{"formula": "the reaction CHCF* → CCF* + H* on Ir(100)", "xc": "RPBE//rev-vdW-DF2", "activation barrier from the adsorbed reactant [eV]": 1.18, "energy of the transition state relative to the gas-phase reactant [eV]": -2.46}
{"formula": "reaction Mo(CH2CHCH2)Cp(CO)2* → Mo(CH2CHCH2)Cp(CO)* + CO* on Mo(110) precovered with 4.6 NH per nm²", "case": "slab area 1.75 × 10⁻¹⁴ cm² per cell", "xc": "optB88-vdW//rev-vdW-DF2", "remark": "the same calculation in rev-vdW-DF2 missed its lab check on clean surfaces' barriers; the barrier may be too high, as the path starts above the reactants' lowest state", "activation barrier from the adsorbed reactant [eV]": 0.65, "energy of the transition state relative to the gas-phase reactant [eV]": -3.82, "energy of the transition state less that on the clean surface, both relative to the gas [eV]": 0.69}
{"formula": "surface reaction CO(ad) → C(ad) + O(ad) on Rh(211) with coadsorbed carbon at 5.6 atoms/nm²", "case": "slab area 1.07 × 10⁻¹⁴ cm² per cell", "xc": "RPBE//rev-vdW-DF2", "remark": "the surface itself rearranges; the layer has a lower arrangement that the search missed; the layer rearranges into a lower form than its reference", "activation barrier from the adsorbed reactant [eV]": 3.01, "reverse activation barrier from the separately adsorbed products [eV]": 1.32}
{"formula": "reaction Ru(CH2CHCHCH2)(PhEt)* → Ru(cyclo[C(CHCH3)CHCHCHCHCH])(CH2CHCHCH2)* + H* on Ru(0001) precovered with 7.5 CO per nm²", "case": "1.59 nm² cell, PhEt: ethylbenzene", "xc": "rev-vdW-DF2", "remark": "this method missed its lab check on clean surfaces' barriers; an adsorbate's ring lies on the surface, and has nearly left its metal; an adsorbed state may be short-lived", "activation barrier from the adsorbed reactant [eV]": 0.66}